gas-phase reaction V(OMe)4 + NH3 → V(NH2)(OMe)3 + MeOH | transition-state theory on CCSD(T)//PBE0-D3(BJ) (remark: not checked against measurements; the barrier from the reactants' complex may be much higher) | log10 of the rate per molecule in s⁻¹ under 100 Pa of the co-reactant (200 °C) -3.7 | log10 of the rate per molecule in s⁻¹ under 100 Pa of the co-reactant (300 °C) -2.6 | log10 of the rate per molecule in s⁻¹ under 100 Pa of the co-reactant (400 °C) -1.8